a substitutional Se on the site of a threefold N with two Si and one Ga neighbours, near the Si3N4/polar Al0.25Ga0.75N interface (1.4 Å inside a-Si3N4, from interface 1, the metal face (0001) of Al0.25Ga0.75N against Si3N4) was studied in TASK (remark: one site in one model; shallow levels aren't counted; the carrier is trapped on other atoms nearby), where its most stable defect charge state with the Fermi energy at the valence-band maximum of Al0.25Ga0.75N equals 1 e and its stable defect charge state at EF = EC of Al0.25Ga0.75N equals 0.00 e.
a Ga-site vacancy close to the interface of SiO2 on the polar Al0.25Ga0.75N faces (interface 1 (SiO2 against metal-polar (0001) Al0.25Ga0.75N), 3.2 Å into Al0.25Ga0.75N, bonded to 4 N) was studied in TASK (remark: one site in one model; shallow levels aren't counted; a broken-symmetry spin state), where its most stable defect charge state with the Fermi energy at the valence-band maximum of Al0.25Ga0.75N equals 1 e and its stable defect charge state at EF = EC of Al0.25Ga0.75N equals -3 e.
Within TASK, a Ga dangling bond (backed by three N) with added SH near the interface of Al2O3 on Al0.25Ga0.75N(0001) (0.8 Å into the Al0.25Ga0.75N from interface 1, the Ga face, (0001), of Al0.25Ga0.75N against Al2O3) (remark: one site in one model; shallow levels aren't counted; a lower structure may be missing; the passivant also bonds to other atoms; the passivant doesn't stay bonded at the defect; the defect moves or rebonds away from this site; a nearby site is lower; a lower state of another sort isn't counted; its depth differs with its charge) is found to have a most stable defect charge state with the Fermi energy at the valence-band maximum of Al0.25Ga0.75N of 1 e and a stable defect charge state at EF = EC of Al0.25Ga0.75N of 0.00 e.